First-principles data

## amorphous InGaZnO4 of low density (4.75 g/cm³), O atom (bonded to 1 In, 1 Ga and 1 Zn; 3.28 Å from the defect) at an O vacancy (charge +2; the missing O was bonded to 2 Ga and 2 Zn; nearest metals Ga at 1.7 Å, Zn at 2.1 Å, Ga at 2.5 Å, Zn at 2.7 Å and Ga at 3.1 Å)
r2SCAN results
remark: such values missed their lab check; a learned potential made the glass; includes a lasting rearrangement of the glass
¹⁷O C_Q: 4.69 MHz
EFG asymmetry parameter η: 0.76

## amorphous indium gallium zinc oxide with an atomic ratio of In:Ga:Zn = 2:1:3, O atom (bonded to 1 Ga and 3 Zn; 3.59 Å from the defect) at an O vacancy (charge +2; the missing O was bonded to 3 In and 1 Zn; nearest metals In at 2.1 Å, In at 2.4 Å, In at 2.7 Å, Zn at 2.8 Å and Zn at 3.4 Å)
LAK on r²SCAN geometries results
remark: such values missed their lab check; a learned potential made the glass; includes a lasting rearrangement of the glass
¹⁷O C_Q: -2.57 MHz

## amorphous In-Ga-Zn oxide (In:Ga:Zn = 3:1:1), O atom (bonded to 4 In; 2.84 Å from the defect) at interstitial H (charge -1; as H on metal; nearest metals In at 1.8 Å, In at 2.2 Å, In at 2.8 Å, Ga at 3.6 Å and In at 3.6 Å)
r2SCAN results
remark: such values missed their lab check; a learned potential made the glass; the structure isn't a minimum in HSE06; usually not the lowest form at this charge; includes a lasting rearrangement of the glass
¹⁷O C_Q: 1.85 MHz
EFG asymmetry parameter η: 0.74

## amorphous indium gallium zinc oxide with an atomic ratio of In:Ga:Zn = 1:4:1, O atom (bonded to 2 Ga and 1 Zn at 1.82 to 1.95 Å), quenched structure 4, no defects
r2SCAN results
remark: such values missed their lab check; a learned potential made the glass
¹⁷O C_Q: 4.71 MHz
EFG asymmetry parameter η: 0.40